| Compound | Case | Theory | Remark | Result |
|---|---|---|---|---|
| amorphous InGaZnO4 | In atom (neighbours O at 2.09, 2.17, 2.25, 2.26 and 2.50 Å; nearest metal Zn at 3.22 Å; 2.15 Å from the defect) with the most spin in its sphere at an O vacancy holding one H (charge 0; as H on metal; the missing O was bonded to 2 In, 1 Ga and 1 Zn; nearest metals In at 1.9 Å, In at 2.1 Å, Zn at 2.2 Å, Ga at 3.3 Å and Ga at 3.4 Å) | LAK on r2SCAN geometries | a learned potential made the glass; it may ionize in a larger cell; this form is never the stable one in HSE06 | net s spin on the atom (in its PAW sphere) 0.125 electrons; net p spin on the atom (in its PAW sphere) 0.083 electrons; net d spin on the atom (in its PAW sphere) 0.002 electrons |
| amorphous indium gallium zinc oxide with an atomic ratio of In:Ga:Zn = 1:3:6 | Zn atom (neighbours O at 1.90, 1.93, 1.99 and 2.06 Å; nearest metal Ga at 2.71 Å; 4.25 Å from the defect) at an O vacancy (charge +1; the missing O was bonded to 2 Ga and 2 Zn; nearest metals Ga at 1.9 Å, Zn at 2.4 Å, Zn at 2.4 Å, Ga at 2.7 Å and Ga at 3.5 Å) | HSE06 on r2SCAN geometries | a learned potential made the glass; this form is never the stable one in HSE06 | net s spin on the atom (in its PAW sphere) 0.001 electrons; net p spin on the atom (in its PAW sphere) 0.001 electrons; net d spin on the atom (in its PAW sphere) 0.001 electrons |
| amorphous indium gallium zinc oxide with an atomic ratio of In:Ga:Zn = 2:3:1 | Ga atom (neighbours O at 1.82, 1.83, 1.88 and 1.91 Å; H at 2.19 Å; nearest metal Ga at 3.06 Å; 2.19 Å from the defect) at interstitial H (charge 0; as H on metal; nearest metals Zn at 1.8 Å, Ga at 2.2 Å, In at 2.5 Å, Ga at 3.2 Å and Ga at 3.4 Å) | HSE06 on r2SCAN geometries | a learned potential made the glass; the structure isn't a minimum in HSE06; this form is never the stable one in HSE06 | net s spin on the atom (in its PAW sphere) -0.004 electrons; net p spin on the atom (in its PAW sphere) -0.001 electrons; net d spin on the atom (in its PAW sphere) 0.007 electrons |
| amorphous indium gallium zinc oxide with an atomic ratio of In:Ga:Zn = 2:1:1 | In atom (neighbours O at 1.99, 2.06, 2.10 and 2.24 Å; nearest metal Ga at 3.15 Å; 2.25 Å from the defect) at an O vacancy (charge +1; the missing O was bonded to 1 In, 1 Ga and 1 Zn; nearest metals Ga at 1.8 Å, In at 2.3 Å, Zn at 2.6 Å, Ga at 3.4 Å and Zn at 3.5 Å) | HSE06 on r2SCAN geometries | a learned potential made the glass; it may ionize in a larger cell; this form is never the stable one in HSE06 | net s spin on the atom (in its PAW sphere) 0.019 electrons; net p spin on the atom (in its PAW sphere) 0.015 electrons; net d spin on the atom (in its PAW sphere) 0.007 electrons |
| amorphous Ga-Zn oxide (Ga:Zn = 5:1) | H atom (neighbours Ga at 1.66 Å (which has 3 O), Ga at 1.78 Å (4 O); nearest O at 2.56 and 2.57 Å) at an O vacancy holding one H (charge 0; as H on metal; the missing O was bonded to 3 Ga; nearest metals Ga at 1.7 Å, Ga at 1.8 Å, Ga at 2.4 Å, Ga at 3.4 Å and Ga at 3.7 Å) | LAK on r2SCAN geometries | a learned potential made the glass; this form is never the stable one in HSE06 | net s spin on the atom (in its PAW sphere) 0.001 electrons |
| amorphous InZnO_x (In/Zn = 2/1) | H atom (neighbours Zn at 1.72 Å (which has 4 O); nearest O at 2.31 and 2.35 Å) with the most spin in its sphere at interstitial H (charge 0; as H on metal; nearest metals Zn at 1.7 Å, Zn at 2.4 Å, In at 2.8 Å, In at 3.1 Å and Zn at 3.2 Å) | LAK on r2SCAN geometries | a learned potential made the glass; the structure isn't a minimum in HSE06; this form is never the stable one in HSE06 | net s spin on the atom (in its PAW sphere) 0.249 electrons |
| amorphous GaZnO_x (Ga/Zn = 1/1) | Zn atom (neighbours O at 1.86, 1.96 and 2.02 Å; nearest metal Zn at 2.99 Å; 2.1 Å from the defect) at an O vacancy (charge +1; the missing O was bonded to 1 Ga and 3 Zn; nearest metals Zn at 1.9 Å, Zn at 1.9 Å, Ga at 2.0 Å, Zn at 2.1 Å and Zn at 3.7 Å) | r²SCAN | a learned potential made the glass; this form is never the stable one in HSE06 | net s spin on the atom (in its PAW sphere) 0.009 electrons; net p spin on the atom (in its PAW sphere) 0.015 electrons; net d spin on the atom (in its PAW sphere) 0.011 electrons |
| Ga₂O₃ with an amorphous structure | Ga atom (neighbours O at 1.84, 1.85, 1.86 and 1.88 Å; nearest metal Ga at 3.10 Å; 4.0 Å from the defect) at an O vacancy (charge +1; the missing O was bonded to 3 Ga; nearest metals Ga at 1.7 Å, Ga at 1.9 Å, Ga at 2.0 Å, Ga at 3.1 Å and Ga at 3.4 Å) | HSE06 on r2SCAN geometries | a learned potential made the glass; this form is never the stable one in HSE06 | net s spin on the atom (in its PAW sphere) 0.006 electrons; net p spin on the atom (in its PAW sphere) 0.005 electrons; net d spin on the atom (in its PAW sphere) 0.000 electrons |
| amorphous indium gallium zinc oxide with an atomic ratio of In:Ga:Zn = 3:1:2 | H atom (neighbours In at 1.84 Å (which has 4 O), In at 2.25 Å (3 O); nearest O at 2.70 and 2.95 Å) at an O vacancy holding one H (charge 0; as H on metal; the missing O was bonded to 3 In; nearest metals In at 2.0 Å, In at 2.2 Å, In at 2.4 Å, Zn at 3.4 Å and Zn at 3.5 Å) | HSE06 on r2SCAN geometries | a learned potential made the glass; it may ionize in a larger cell; this form is never the stable one in HSE06 | net s spin on the atom (in its PAW sphere) 0.013 electrons |
| amorphous InZnO_x (In/Zn = 1/1) | O atom (neighbours Zn at 1.91 Å (which has 4 O), Zn at 2.06 Å (4 O), In at 2.10 Å (5 O), In at 2.27 Å (6 O); H at 2.20 Å; 2.2 Å from the defect) at interstitial H (charge 0; as H on metal; nearest metals Zn at 1.6 Å, Zn at 1.9 Å, In at 2.4 Å, Zn at 3.1 Å and Zn at 3.2 Å) | HSE06 on r2SCAN geometries | a learned potential made the glass; the structure isn't a minimum in HSE06; this form is never the stable one in HSE06 | net s spin on the atom (in its PAW sphere) 0.004 electrons; net p spin on the atom (in its PAW sphere) 0.138 electrons |
| amorphous GaZnO_x (Ga/Zn = 1/5) | Zn atom (neighbours O at 1.91, 1.96, 2.01 and 2.17 Å; nearest metal Zn at 2.94 Å; 3.06 Å from the defect) at interstitial H (charge 0; as H on metal; nearest metals Zn at 1.7 Å, Zn at 1.8 Å, Zn at 3.1 Å, Zn at 3.3 Å and Ga at 3.3 Å) | r²SCAN | a learned potential made the glass; the structure isn't a minimum in HSE06; this form is never the stable one in HSE06 | net s spin on the atom (in its PAW sphere) -0.001 electrons; net p spin on the atom (in its PAW sphere) -0.001 electrons; net d spin on the atom (in its PAW sphere) 0.005 electrons |
| amorphous indium gallium zinc oxide with an atomic ratio of In:Ga:Zn = 1:3:2 | O atom (neighbours Ga at 1.87 Å (which has 4 O), Zn at 1.99 Å (5 O), In at 2.13 Å (4 O); 5.29 Å from the defect) at an O vacancy (charge +1; the missing O was bonded to 2 Ga and 1 Zn; nearest metals Zn at 2.0 Å, Ga at 2.3 Å, Ga at 2.4 Å, Ga at 3.0 Å and In at 3.4 Å) | r²SCAN | a learned potential made the glass; this form is never the stable one in HSE06 | net s spin on the atom (in its PAW sphere) 0.011 electrons; net p spin on the atom (in its PAW sphere) 0.093 electrons |